First-principles data

Within DFT (LDA), 2H-TaS2 (space group P63/mmc) is found to have a mean density of states in a window of roughly ±0.2 eV centred on EF of 0.753 states/eV per atom.
Within rev-vdW-DF2, ordered PbSe0.5Te0.5 (space group P-4m2) (remark: without LO-TO splitting) is found to have a highest optical phonon frequency at Γ of 116 cm^-1.
Within DFT-r2SCAN, Al3PtPd3Ge (space group R3) (+1.6% biaxial strain in the (0001) plane) is found to have a mean density of states in a window of roughly ±0.2 eV centred on EF of 0.225 states/eV per atom.
Within WC, InCuAgIr (space group Pmmm) is found to have a computed E_gap of 0.0 eV.